Relaxed structures from a DFT study of these cases:
- F on N's site with added H near the interface of Al2O3 on GaN(0001)
- F on N's site near the interface of Al2O3 on GaN(0001)

They can include metastable forms and reference structures, such as a clean host or a free molecule. Learned potentials proposed many of the starting structures, and made any amorphous part.

A periodic cell (Al52FGa75H5N74O79, charge +1), relaxed in r2SCAN:
286
Lattice="11.4785 0 0 -0.4415 11.47 0 -0.3313 -0.3754 23.6772" pbc="T T T"
N 7.892 5.498 0.035
N 8.765 2.464 0.109
N 2.539 4.017 0.088
N 10.986 4.795 0.147
N 4.785 6.257 0.132
N 6.992 8.558 0.143
N 0.813 10.079 0.054
N 6.565 0.187 0.215
N 0.355 1.687 0.2
N 1.714 7.07 0.246
N 3.933 9.389 0.158
N 10.081 7.834 0.316
N 9.177 10.892 0.289
Ga 5.179 1.489 0.658
Ga 2.176 2.204 0.698
Ga 7.375 3.741 0.662
Ga 4.333 4.473 0.732
Ga 6.582 6.751 0.748
Ga 2.564 10.631 0.73
Ga 8.322 0.739 0.841
Ga 10.498 3.015 0.769
Ga 1.257 5.27 0.832
Ga 9.599 6.007 0.813
Ga 3.526 7.583 0.755
Ga 5.697 9.84 0.795
Ga 10.989 11.333 0.802
Ga 0.385 8.345 0.875
Ga 8.71 9.086 0.885
N 5.199 1.445 2.654
N 2.125 2.214 2.677
N 10.522 2.984 2.726
N 7.411 3.731 2.669
N 4.322 4.489 2.7
N 6.575 6.786 2.708
N 3.547 7.59 2.659
N 5.687 9.876 2.733
N 2.549 10.628 2.705
N 8.308 0.7 2.772
N 1.27 5.312 2.788
N 9.64 6.019 2.774
N 0.415 8.301 2.833
N 8.751 9.092 2.813
N 10.973 11.372 2.757
Ga 3.446 0.943 3.32
Ga 0.368 1.706 3.346
Ga 5.652 3.218 3.315
Ga 2.563 3.993 3.349
Ga 4.807 6.272 3.311
Ga 3.908 9.372 3.317
Ga 6.525 0.194 3.35
Ga 8.74 2.492 3.356
Ga 10.982 4.763 3.381
Ga 7.861 5.497 3.35
Ga 10.091 7.806 3.39
Ga 6.968 8.569 3.373
Ga 0.813 10.099 3.398
Ga 9.189 10.889 3.388
Ga 1.862 7.082 3.534
N 6.509 0.175 5.306
N 3.42 0.927 5.289
N 0.342 1.709 5.318
N 8.712 2.454 5.32
N 5.63 3.215 5.283
N 2.534 3.969 5.33
N 10.904 4.708 5.346
N 7.844 5.505 5.309
N 4.791 6.262 5.271
N 6.917 8.583 5.322
N 3.866 9.37 5.275
N 9.959 7.829 5.365
N 0.762 10.124 5.384
N 9.17 10.884 5.351
Ga 3.333 7.518 5.695
Ga 5.184 1.442 5.931
Ga 7.386 3.729 5.939
Ga 4.318 4.503 5.915
Ga 6.518 6.786 5.932
Ga 5.602 9.864 5.936
Ga 2.566 10.618 5.941
Ga 11.356 -0.03 5.985
Ga 8.26 0.677 5.958
Ga 2.112 2.165 5.977
Ga 10.455 2.93 5.976
Ga 9.589 6.003 5.959
Ga 8.64 9.115 5.957
Ga 1.136 4.993 6.114
F 0.896 6.909 6.15
Ga 0.035 8.561 6.127
N 3.349 7.541 7.768
N -0.101 -0.08 7.948
N 8.274 0.643 7.915
N 5.176 1.444 7.881
N 2.085 2.169 7.942
N 10.483 2.931 7.944
N 7.392 3.708 7.894
N 4.293 4.491 7.862
N 9.559 5.952 7.912
N 6.511 6.8 7.883
N 8.714 9.081 7.918
N 5.594 9.866 7.887
N 2.567 10.644 7.893
N 1.189 5.162 8.042
N 0.272 8.329 8.103
Ga 4.716 6.3 8.437
Ga 5.619 3.222 8.503
Ga 6.914 8.606 8.515
Ga 3.834 9.303 8.492
Ga 6.488 0.181 8.552
Ga 3.452 0.943 8.587
Ga 0.324 1.693 8.647
Ga 8.706 2.423 8.553
Ga 2.585 3.927 8.588
Ga 10.856 4.705 8.634
Ga 7.774 5.482 8.56
Ga 1.679 6.984 8.561
Ga 9.819 7.675 8.623
Ga 0.877 10.321 8.647
Ga 9.167 10.866 8.595
H -0.016 8.681 9.021
N 5.615 3.239 10.428
N 4.749 6.313 10.374
N 6.96 8.656 10.441
N 3.824 9.345 10.442
N 6.463 0.233 10.496
N 3.387 0.905 10.537
N 8.721 2.43 10.488
N 2.595 3.95 10.532
N 7.786 5.52 10.521
N 1.669 7.008 10.546
N 10.03 7.735 10.546
N 9.2 10.87 10.533
N 0.33 1.624 10.636
N 10.845 4.726 10.588
N 0.785 10.019 10.57
Ga 1.208 5.19 11.016
Ga 7.373 3.701 11.057
Ga 4.371 4.551 11.072
Ga 6.475 6.859 11.067
Ga 3.467 7.568 11.083
Ga 8.733 9.105 11.117
Ga 5.597 9.909 11.054
Ga 8.249 0.65 11.189
Ga 5.134 1.51 11.178
Ga 2.115 2.189 11.225
Ga 10.451 2.905 11.174
Ga 2.542 10.59 11.216
Ga 9.5 5.994 11.31
Ga 0.323 8.21 11.285
Ga -0.537 11.264 11.321
H 8.276 0.57 12.719
O 1.102 5.016 12.844
O 6.566 7.389 12.826
O 4.772 1.935 12.948
O 7.311 3.355 12.874
O 4.783 4.781 12.905
O 3.866 7.498 12.879
O 9.061 8.945 12.928
O 5.292 9.999 12.864
O 1.826 2.432 13.051
O 10.388 2.991 13.096
O 9.016 6.12 13.148
O -0.259 10.683 13.092
O 2.539 10.819 13.082
O 0.218 7.832 13.157
Al 8.118 7.66 13.676
Al 5.601 3.305 13.75
Al 0.508 3.579 13.808
Al 5.276 8.391 13.809
Al 8.715 2.904 13.904
Al 4.029 6.06 13.916
Al 0.842 6.364 13.952
Al 4.142 10.914 13.955
Al 10.552 9.184 14.096
Al 1.124 11.121 14.307
Al 2.855 2.387 14.523
O 8.658 1.324 14.747
O -0.285 5.22 14.834
O 2.433 6.191 14.761
Al 9.343 5.737 14.934
O 6.956 8.626 14.851
O 5.551 0.472 15.011
O 4.125 3.6 14.987
O 4.241 9.429 14.975
O 5.078 6.865 15.056
O 9.657 7.628 15.101
O 3.071 0.718 15.193
O 0.423 0.771 15.176
O 6.661 2.978 15.224
O 8.976 4.019 15.193
O 0.704 9.603 15.225
O 9.436 10.244 15.217
Al 10.147 0.499 15.376
O 1.375 3.131 15.36
Al 7.035 1.173 15.598
O 7.527 5.949 15.642
Al 7.953 9.643 15.946
Al 6.496 7.32 16.129
Al 7.462 4.226 16.296
Al 4.518 0.842 16.505
Al 2.431 6.499 16.509
Al 0.631 1.975 16.639
Al -0.152 5.077 16.644
O 7.263 11.101 16.567
Al 4.349 3.968 16.723
Al 4.075 9.166 16.669
O 10.331 1.451 16.838
O 2.596 8.222 16.845
O 0.747 6.524 16.879
Al 0.978 9.087 16.889
O 9.731 5.833 16.951
Al 9.622 7.619 17.035
O 7.967 8.271 17.078
O 6.159 1.449 17.211
O 3.818 2.368 17.266
O 5.926 4.532 17.368
O 3.234 5.219 17.411
O 5.329 8.057 17.351
O 10.766 8.916 17.434
O 0.004 3.561 17.505
O 3.989 10.761 17.465
O 8.51 3.828 17.775
Al 9.568 2.468 18.031
Al 7.157 0.38 18.089
O 1.522 1.392 18.109
O 1.561 9.855 18.469
Al 9.07 5.368 18.698
O 8.506 1.198 18.766
Al 3.3 2.323 18.957
O 9.704 7.227 18.996
Al 5.084 7.685 19.071
Al 10.284 9.319 19.119
Al 1.545 -0.019 19.205
Al 5.903 4.64 19.205
O 2.141 3.681 19.341
O 5.918 10.803 19.256
O -0.617 11.032 19.312
Al 0.319 3.482 19.389
O 10.722 4.974 19.434
Al 2.934 5.324 19.372
O 4.657 6.017 19.427
O 1.681 6.649 19.449
O 3.758 8.822 19.432
O 8.694 10.132 19.356
Al 4.104 10.666 19.365
O 10.577 2.207 19.503
O 3.397 0.612 19.598
Al 1.95 8.452 19.649
Al 9.876 0.511 19.684
O 4.815 3.269 19.661
O 7.55 5.216 19.704
Al -0.188 6.674 19.818
O 6.52 8.099 19.932
Al 7.127 9.695 19.866
O 0.12 8.507 20.08
O 1.591 -0.28 21.145
O 6.754 2.09 21.339
O 0.55 3.634 21.314
O 3.056 5.139 21.295
O 3.993 10.641 21.317
O 9.344 0.634 21.418
Al 5.256 2.938 21.544
O 5.83 4.767 21.511
O 2.052 8.653 21.468
O 3.416 2.294 21.558
O 8.99 3.863 21.585
Al 7.629 5.134 21.642
O 10.803 6.32 21.563
O 7.259 9.765 21.636
Al 3.173 0.467 21.675
O 8.05 6.925 21.73
O 4.853 7.649 21.732
O 10.045 9.264 21.755
Al 0.49 9.591 21.774
Al 8.369 2.138 21.895
Al 2.247 3.652 21.873
Al 10.631 4.525 21.94
Al 4.503 5.897 21.949
Al 6.657 8.072 21.881
Al 3.685 9.015 21.983
Al 8.783 10.481 22.145
Al 9.656 7.528 22.162
H 6.271 -0.208 22.871
H -0.001 1.285 22.856
H 1.338 6.714 22.904
N 5.282 2.868 23.641
N 3.107 0.52 23.653

A periodic cell (Al52FGa75H5N74O79, charge +1), relaxed in r2SCAN:
286
Lattice="11.4785 0 0 -0.4415 11.47 0 -0.3313 -0.3754 23.6772" pbc="T T T"
N 7.893 5.5 0.035
N 0.813 10.082 0.047
N 8.767 2.466 0.111
N 2.538 4.02 0.099
N 4.787 6.258 0.133
N 6.992 8.559 0.14
N 6.565 0.188 0.215
N 0.358 1.69 0.201
N 10.989 4.797 0.152
N 1.715 7.068 0.245
N 3.935 9.391 0.153
N 10.08 7.835 0.31
N 9.177 10.893 0.284
Ga 5.18 1.489 0.659
Ga 2.177 2.204 0.705
Ga 7.377 3.743 0.663
Ga 4.335 4.475 0.736
Ga 6.584 6.754 0.748
Ga 2.566 10.631 0.726
Ga 8.323 0.739 0.84
Ga 10.499 3.015 0.772
Ga 1.256 5.273 0.845
Ga 9.6 6.008 0.813
Ga 3.528 7.587 0.75
Ga 5.698 9.84 0.795
Ga 10.988 11.335 0.797
Ga 0.385 8.347 0.864
Ga 8.711 9.087 0.881
N 5.201 1.444 2.656
N 2.126 2.213 2.687
N 10.524 2.982 2.729
N 7.413 3.733 2.671
N 4.323 4.489 2.709
N 6.577 6.789 2.708
N 3.552 7.595 2.652
N 5.691 9.875 2.733
N 2.553 10.628 2.697
N 10.973 11.375 2.748
N 8.31 0.699 2.771
N 1.269 5.317 2.808
N 9.641 6.018 2.772
N 0.417 8.305 2.814
N 8.754 9.093 2.806
Ga 3.449 0.934 3.322
Ga 5.657 3.214 3.313
Ga 4.808 6.279 3.307
Ga 3.912 9.376 3.319
Ga 6.529 0.192 3.35
Ga 0.366 1.699 3.351
Ga 8.74 2.488 3.354
Ga 2.562 3.994 3.351
Ga 10.975 4.761 3.389
Ga 7.863 5.501 3.351
Ga 10.096 7.808 3.384
Ga 6.976 8.572 3.376
Ga 0.814 10.101 3.391
Ga 9.193 10.887 3.389
Ga 1.862 7.106 3.528
N 6.51 0.173 5.307
N 3.426 0.908 5.293
N 0.342 1.694 5.328
N 8.703 2.443 5.318
N 5.637 3.209 5.284
N 7.842 5.511 5.309
N 4.786 6.269 5.269
N 9.988 7.826 5.343
N 6.935 8.587 5.325
N 3.878 9.376 5.277
N 9.175 10.883 5.349
N 2.543 3.95 5.35
N 10.872 4.676 5.358
N 0.766 10.112 5.354
Ga 3.324 7.532 5.687
Ga 5.186 1.433 5.932
Ga 7.398 3.735 5.933
Ga 4.335 4.505 5.888
Ga 6.516 6.797 5.93
Ga 5.611 9.861 5.938
Ga 11.365 -0.061 6.001
Ga 8.261 0.666 5.956
Ga 2.117 2.134 5.961
Ga 10.44 2.902 5.98
Ga 9.586 6.026 5.964
Ga 8.672 9.108 5.966
Ga 2.55 10.596 5.955
Ga 1.109 4.907 6.111
F 0.914 6.768 6.062
Ga 0.106 8.502 6.11
N 4.37 4.498 7.842
N 3.331 7.536 7.766
N 8.261 0.655 7.914
N 5.158 1.44 7.89
N 2.094 2.147 7.937
N 7.431 3.737 7.893
N 9.519 6.059 7.917
N 6.485 6.824 7.88
N 8.718 9.103 7.923
N 5.588 9.866 7.89
N 2.5 10.595 7.909
N -0.104 -0.075 7.961
N 10.487 2.943 7.953
N 1.046 5.263 8.044
N 0.261 8.379 8.017
Ga 4.704 6.329 8.443
Ga 5.698 3.201 8.499
Ga 6.935 8.619 8.513
Ga 3.821 9.305 8.488
Ga 6.484 0.174 8.552
Ga 3.434 0.846 8.59
Ga 8.71 2.417 8.557
Ga 2.897 3.693 8.635
Ga 10.668 4.742 8.636
Ga 7.762 5.545 8.56
Ga 1.62 7.11 8.557
Ga 9.989 7.807 8.632
Ga 9.163 10.879 8.591
Ga 0.32 1.673 8.662
Ga 0.758 10.124 8.661
H 1.297 4.629 8.797
N 5.613 3.249 10.422
N 4.741 6.325 10.377
N 6.957 8.669 10.443
N 3.818 9.354 10.443
N 6.459 0.24 10.496
N 3.384 0.912 10.54
N 8.717 2.441 10.491
N 2.594 3.957 10.508
N 7.776 5.534 10.522
N 1.661 7.024 10.538
N 9.193 10.885 10.536
N 0.326 1.636 10.646
N 10.83 4.739 10.58
N 10.027 7.75 10.568
N 0.778 10.025 10.606
Ga 1.192 5.222 11.022
Ga 7.376 3.717 11.061
Ga 4.39 4.574 11.087
Ga 6.472 6.879 11.068
Ga 3.456 7.581 11.085
Ga 8.732 9.115 11.117
Ga 5.59 9.914 11.054
Ga 8.245 0.656 11.193
Ga 5.133 1.513 11.176
Ga 2.105 2.179 11.242
Ga 10.446 2.914 11.179
Ga 2.524 10.591 11.219
Ga 9.488 6.027 11.312
Ga 0.305 8.237 11.265
Ga -0.542 11.265 11.329
H 8.257 0.59 12.724
O 1.105 5.03 12.837
O 6.559 7.397 12.829
O 4.774 1.95 12.939
O 7.306 3.371 12.877
O 4.774 4.789 12.912
O 3.858 7.503 12.881
O 9.05 8.962 12.936
O 5.288 10.003 12.865
O 1.829 2.461 13.057
O 10.384 3.006 13.097
O -0.274 10.706 13.11
O 2.536 10.836 13.088
O 9.005 6.13 13.151
O 0.213 7.846 13.159
Al 8.112 7.673 13.678
Al 5.599 3.31 13.756
Al 0.498 3.6 13.816
Al 5.272 8.397 13.812
Al 8.709 2.911 13.908
Al 4.021 6.071 13.924
Al 0.836 6.383 13.951
Al 4.14 10.915 13.955
Al 10.549 9.193 14.094
Al 1.119 11.132 14.313
Al 2.844 2.403 14.539
O 8.656 1.33 14.748
O -0.287 5.225 14.826
O 2.425 6.196 14.764
Al 9.335 5.747 14.935
O 6.951 8.632 14.856
O 5.543 0.481 15.007
O 4.124 3.609 14.992
O 4.236 9.434 14.978
O 5.073 6.871 15.058
O 9.652 7.633 15.104
O 3.062 0.735 15.202
O 0.421 0.786 15.18
O 6.662 2.983 15.224
O 8.976 4.027 15.196
O 0.705 9.617 15.231
O 9.435 10.248 15.227
Al 10.145 0.503 15.376
O 1.365 3.147 15.367
Al 7.031 1.175 15.598
O 7.52 5.952 15.646
Al 7.951 9.647 15.952
Al 6.493 7.325 16.133
Al 7.461 4.23 16.3
Al 4.512 0.849 16.505
Al 2.423 6.502 16.514
Al 0.624 1.978 16.645
Al -0.159 5.073 16.64
O 7.255 11.105 16.567
Al 4.349 3.975 16.729
Al 4.069 9.17 16.672
O 10.325 1.447 16.844
O 2.588 8.226 16.85
O 9.728 5.837 16.95
O 0.742 6.514 16.885
Al 0.977 9.104 16.894
Al 9.621 7.623 17.037
O 7.965 8.274 17.082
O 6.154 1.454 17.21
O 3.814 2.376 17.268
O 5.926 4.535 17.373
O 3.236 5.226 17.413
O 5.324 8.061 17.353
O 10.767 8.919 17.438
O -0.012 3.559 17.507
O 3.984 10.766 17.464
O 8.509 3.831 17.777
Al 9.568 2.472 18.033
Al 7.153 0.387 18.09
O 1.517 1.398 18.113
O 1.562 9.865 18.473
Al 9.069 5.372 18.699
O 8.501 1.204 18.768
Al 3.298 2.33 18.96
O 9.703 7.229 18.997
Al 5.082 7.688 19.073
Al 10.281 9.322 19.122
Al 1.542 -0.012 19.21
Al 5.903 4.643 19.211
O 2.137 3.687 19.337
O 5.915 10.807 19.255
O -0.62 11.035 19.316
Al 0.316 3.484 19.392
O 10.722 4.976 19.434
Al 2.932 5.328 19.375
O 4.655 6.019 19.431
O 3.757 8.827 19.432
O 8.691 10.136 19.352
Al 4.1 10.672 19.365
O 10.574 2.209 19.507
O 1.682 6.653 19.451
O 3.396 0.619 19.599
Al 1.95 8.456 19.648
Al 9.872 0.514 19.683
O 4.813 3.272 19.663
O 7.55 5.217 19.706
Al -0.187 6.676 19.817
O 6.52 8.101 19.929
Al 7.124 9.699 19.864
O 0.121 8.51 20.078
O 1.59 -0.274 21.146
O 6.754 2.095 21.342
O 0.551 3.636 21.318
O 3.054 5.141 21.298
O 3.992 10.646 21.315
O 9.341 0.636 21.418
Al 5.255 2.941 21.547
O 5.83 4.769 21.51
O 2.052 8.659 21.466
O 3.414 2.3 21.562
O 8.993 3.866 21.588
Al 7.629 5.136 21.644
O 10.804 6.321 21.563
O 7.256 9.767 21.633
Al 3.172 0.472 21.677
O 8.049 6.926 21.728
O 4.852 7.651 21.729
O 10.043 9.266 21.748
Al 0.49 9.595 21.771
Al 8.37 2.141 21.897
Al 2.246 3.656 21.883
Al 10.633 4.528 21.945
Al 4.503 5.899 21.949
Al 6.656 8.074 21.879
Al 3.686 9.019 21.98
Al 8.781 10.483 22.141
Al 9.655 7.53 22.158
H 6.271 -0.207 22.871
H 0.005 1.293 22.856
H 1.34 6.701 22.903
N 5.282 2.87 23.646
N 3.107 0.523 23.654

A periodic cell (Al52FGa75H5N74O79, charge +3), relaxed in HSE06:
286
Lattice="11.4785 0 0 -0.4415 11.47 0 -0.3313 -0.3754 23.6772" pbc="T T T"
N 2.531 3.988 0.042
N 10.956 4.744 0.033
N 7.819 5.471 0.014
N 0.806 10.118 0.004
N 8.731 2.46 0.106
N 6.921 8.549 0.131
N 6.531 0.168 0.225
N 0.34 1.675 0.175
N 4.755 6.251 0.158
N 1.713 7.033 0.224
N 3.892 9.361 0.164
N 9.144 10.924 0.239
N 10.032 7.824 0.41
Ga 5.151 1.479 0.652
Ga 2.161 2.186 0.667
Ga 10.476 2.982 0.727
Ga 7.328 3.713 0.653
Ga 4.306 4.454 0.72
Ga 1.211 5.192 0.708
Ga 9.544 5.853 0.682
Ga 6.551 6.74 0.748
Ga 0.435 8.392 0.686
Ga 2.556 10.64 0.714
Ga 8.283 0.746 0.83
Ga 3.524 7.572 0.765
Ga 8.578 9.187 0.794
Ga 5.641 9.837 0.803
Ga 10.955 11.341 0.766
Ga 10.032 7.777 2.547
N 5.181 1.433 2.656
N 2.109 2.195 2.657
N 10.503 2.963 2.698
N 7.39 3.72 2.667
N 4.3 4.486 2.702
N 1.216 5.242 2.707
N 9.6 5.948 2.67
N 6.533 6.782 2.72
N 3.447 7.56 2.746
N 0.378 8.332 2.692
N 8.699 9.106 2.747
N 2.535 10.613 2.696
N 10.949 11.36 2.721
N 8.289 0.68 2.764
N 5.646 9.846 2.751
Ga 1.679 7.023 3.076
Ga 6.507 0.184 3.35
Ga 3.433 0.933 3.322
Ga 0.353 1.691 3.333
Ga 8.722 2.476 3.346
Ga 5.636 3.204 3.316
Ga 2.555 3.956 3.327
Ga 7.83 5.483 3.339
Ga 4.774 6.251 3.33
Ga 3.871 9.369 3.346
Ga 10.933 4.728 3.354
Ga 6.95 8.558 3.388
Ga 0.793 10.12 3.37
Ga 9.18 10.883 3.385
H 10.092 7.872 4.551
N 6.52 0.184 5.303
N 3.427 0.925 5.288
N 0.35 1.693 5.301
N 8.735 2.466 5.308
N 5.637 3.225 5.282
N 2.541 3.983 5.3
N 10.935 4.751 5.318
N 7.864 5.509 5.295
N 4.765 6.278 5.294
F 1.636 7.061 5.326
N 6.963 8.582 5.335
N 3.862 9.36 5.306
N 0.791 10.101 5.325
N 9.186 10.87 5.337
N 10.063 7.805 5.553
Ga 5.19 1.448 5.948
Ga 4.322 4.485 5.939
Ga 11.375 -0.057 6.001
Ga 8.284 0.685 5.963
Ga 2.113 2.164 5.977
Ga 10.483 2.927 5.979
Ga 7.399 3.725 5.95
Ga 9.591 5.962 6.026
Ga 6.568 6.782 5.958
Ga 3.68 7.632 6.031
Ga 8.676 9.142 6.039
Ga 5.654 9.896 5.962
Ga 2.554 10.641 5.99
Ga 1.162 5.004 6.085
Ga 0.235 8.515 6.15
N -0.071 -0.104 7.947
N 8.299 0.664 7.908
N 5.176 1.444 7.886
N 2.097 2.198 7.927
N 10.523 2.95 7.929
N 7.417 3.737 7.892
N 4.313 4.507 7.868
N 9.607 6.009 7.945
N 6.543 6.809 7.891
N 3.427 7.566 7.895
N 5.63 9.874 7.898
N 2.529 10.624 7.923
N 1.216 5.254 7.961
N 0.358 8.313 7.997
N 8.76 9.092 7.957
Ga 5.642 3.223 8.512
Ga 4.786 6.277 8.52
Ga 6.516 0.202 8.565
Ga 3.43 0.932 8.597
Ga 0.349 1.667 8.648
Ga 8.736 2.447 8.551
Ga 2.593 3.958 8.577
Ga 10.885 4.731 8.63
Ga 7.833 5.514 8.591
Ga 1.688 7.044 8.609
Ga 10.042 7.775 8.643
Ga 6.968 8.612 8.551
Ga 3.867 9.382 8.57
Ga 9.195 10.887 8.614
Ga 0.802 10.112 8.678
N 5.636 3.252 10.425
N 4.788 6.317 10.421
N 6.49 0.248 10.498
N 3.399 0.921 10.537
N 8.747 2.454 10.475
N 2.605 3.975 10.511
N 7.815 5.53 10.535
N 6.989 8.665 10.465
N 3.854 9.375 10.485
N 9.224 10.887 10.545
N 0.346 1.633 10.627
N 10.881 4.74 10.571
N 1.706 7.024 10.559
N 10.07 7.75 10.564
N 0.805 10.019 10.608
Ga 1.23 5.211 11.032
Ga 7.395 3.711 11.066
Ga 4.388 4.548 11.089
Ga 6.517 6.868 11.106
Ga 3.501 7.589 11.104
Ga 8.772 9.114 11.128
Ga 5.636 9.928 11.082
Ga 8.28 0.676 11.188
Ga 5.15 1.519 11.173
Ga 2.126 2.207 11.217
Ga 10.475 2.921 11.172
Ga 2.544 10.614 11.241
Ga 9.534 6.017 11.309
Ga 0.342 8.232 11.284
Ga -0.508 11.274 11.339
H 8.311 0.63 12.724
O 1.096 5.037 12.846
O 4.785 1.942 12.933
O 7.32 3.355 12.874
O 4.797 4.779 12.916
O 6.607 7.399 12.855
O 3.918 7.518 12.887
O 9.093 8.969 12.944
O 5.334 10.016 12.882
O 1.836 2.46 13.037
O 10.397 3.011 13.092
O 9.045 6.136 13.148
O -0.236 10.725 13.123
O 2.56 10.826 13.105
O 0.236 7.847 13.162
Al 8.163 7.681 13.697
Al 5.608 3.295 13.754
Al 0.516 3.597 13.802
Al 5.318 8.409 13.823
Al 8.72 2.91 13.91
Al 4.074 6.079 13.91
Al 0.859 6.389 13.958
Al 4.166 10.917 13.956
Al 10.584 9.218 14.101
Al 1.144 11.115 14.358
Al 2.852 2.384 14.513
O 2.471 6.188 14.731
O 8.671 1.333 14.758
O -0.267 5.242 14.842
Al 9.358 5.74 14.928
O 6.98 8.635 14.866
O 5.55 0.493 15.009
O 4.13 3.577 14.99
O 4.278 9.442 14.979
O 5.097 6.873 15.077
O 9.628 7.626 15.117
O 3.073 0.728 15.205
O 6.674 2.986 15.22
O 8.97 4.039 15.191
O 0.703 9.569 15.234
O 9.459 10.271 15.241
O 0.455 0.761 15.251
O 1.377 3.139 15.343
Al 10.173 0.531 15.396
Al 7.04 1.182 15.591
O 7.554 5.971 15.704
Al 7.974 9.66 15.944
Al 6.511 7.344 16.142
Al 7.455 4.243 16.289
Al 4.517 0.856 16.495
Al 2.498 6.532 16.46
Al -0.084 5.174 16.637
O 7.256 11.105 16.559
Al 0.649 2.042 16.654
Al 4.322 3.96 16.716
O 0.776 6.696 16.746
Al 4.108 9.193 16.666
O 10.34 1.586 16.808
O 2.665 8.226 16.855
Al 0.958 8.917 16.86
O 9.787 5.835 17.001
Al 9.582 7.609 17.033
O 7.962 8.311 17.109
O 6.156 1.459 17.204
O 3.804 2.367 17.277
O 5.897 4.53 17.354
O 3.188 5.215 17.405
O 5.345 8.075 17.368
O 10.736 8.882 17.441
O 0.141 3.697 17.537
O 4 10.775 17.474
O 8.489 3.852 17.787
Al 9.481 2.457 18.034
Al 7.12 0.357 18.069
O 1.507 1.456 18.168
O 1.523 9.81 18.447
O 8.485 1.154 18.747
Al 9.059 5.364 18.725
Al 3.283 2.312 18.96
O 9.676 7.182 19.038
Al 5.06 7.68 19.066
Al 10.293 9.352 19.089
Al 1.544 -0.035 19.164
Al 5.87 4.635 19.171
O 5.914 10.778 19.254
O -0.628 11.06 19.268
Al 0.33 3.453 19.366
O 2.162 3.683 19.416
Al 2.898 5.342 19.361
O 4.622 6.012 19.419
O 1.609 6.648 19.429
Al 4.098 10.652 19.359
O 10.53 2.23 19.465
O 3.738 8.814 19.459
O 8.714 10.12 19.456
O 3.387 0.588 19.593
O 10.665 4.931 19.61
Al 1.922 8.451 19.634
Al 9.87 0.527 19.678
O 4.815 3.257 19.661
O 7.504 5.214 19.709
Al -0.239 6.691 19.87
Al 7.118 9.672 19.861
O 6.49 8.083 19.95
O 0.078 8.533 20.102
O 1.574 -0.291 21.114
O 0.535 3.557 21.303
O 3.007 5.17 21.308
O 3.976 10.624 21.327
O 9.334 0.653 21.409
O 6.715 2.058 21.358
O 3.418 2.272 21.545
Al 5.23 2.925 21.515
O 5.78 4.755 21.533
O 2.018 8.629 21.465
Al 3.159 0.45 21.64
O 8.919 3.851 21.574
Al 7.568 5.117 21.611
O 10.786 6.354 21.628
O 7.225 9.748 21.641
O 4.816 7.63 21.746
Al 0.468 9.594 21.721
Al 2.24 3.628 21.794
Al 10.591 4.506 21.76
O 8.012 6.91 21.772
O 10.021 9.238 21.824
Al 8.329 2.132 21.888
Al 6.61 8.06 21.86
Al 4.466 5.886 21.955
Al 3.652 8.997 21.961
Al 8.757 10.483 22.081
Al 9.604 7.524 22.197
H -0.011 1.285 22.832
H 6.233 -0.236 22.882
H 1.415 6.664 22.881
N 3.09 0.509 23.638
N 5.248 2.852 23.654
